HSE06 on r2SCAN geometries predicts that an In atom (neighbours O at 2.02, 2.05, 2.09 and 2.18 Å; nearest metal Ga at 3.10 Å; 2.2 Å from the defect) at an O vacancy with one H 3.1 Å away (charge 0; as H on metal; the missing O was bonded to 1 In and 2 Ga; the metals nearest to the vacant site are Ga at 1.9 Å, Ga at 2.2 Å, In at 2.2 Å, Ga at 2.6 Å and Ga at 3.5 Å) in a-In-Ga-O (cation ratio In:Ga = 1:1) (remark: a learned potential made the glass; it may ionize in a larger cell; this form is never the stable one in HSE06) has an atomic s spin population ρ_s in the PAW sphere of 0.020 electrons, a p spin population ρ_p inside the atom's PAW sphere of 0.015 electrons and a d contribution to the atomic spin moment inside the PAW sphere of 0.007 electrons. RPBE ΔSCF on r2SCAN+rVV10 geometries gives a surface Co atom (bonded to 9 Co, and to C of the adsorbate; 0.1 Å above the adsorbate-free surface's top heavy atom; one of 3 alike) beside the adsorbed product of the step NMe2* → NMe* + CH3* (earlier: NMe2 is adsorbed alone) on bare Co(0001) surface (coverage 1.19 per nm²) (remark: its lab check passed, but had no case like this; its calibration, in a metal, may not carry over; the product may have lower forms; about the mean of a spin-split line) a binding energy of the Co 2p3/2 photoemission line (zero at the Fermi level, calibrated using one measured line) of 778.16 eV. r2SCAN predicts that an In atom (bonded to 5 O; 3.78 Å from the defect) at interstitial H (charge +1; as a hydroxyl; nearest metals In at 2.5 Å, In at 2.7 Å, In at 2.9 Å, In at 3.2 Å and In at 3.3 Å) in amorphous In-Ga oxide (In:Ga = 3:1) (remark: not checked against measurements; a learned potential made the glass; without the cell's charged background, about 0.2 eV higher per unit of positive charge; with the core hole its sign may differ) has an initial-state In 1s core-level shift (CLS) from the mean In binding energy in the defect-free film of -0.08 eV and an initial-state chemical shift of the In 1s XPS binding energy from the same atom's defect-free value of -0.05 eV. ωB97M-V//ωB97X-D3(BJ) gives the reaction of GeCl(OH)3 with H2O to form Ge(OH)4 and HCl in the gas phase an Eckart tunnelling correction κ for the highest-energy TS at 100 °C of 1, an Eckart tunnelling correction κ for the highest-energy TS at 200 °C of 1, an Eckart tunnelling correction κ for the highest-energy TS at 300 °C of 1 and an Eckart tunnelling correction κ for the highest-energy TS at 400 °C of 1.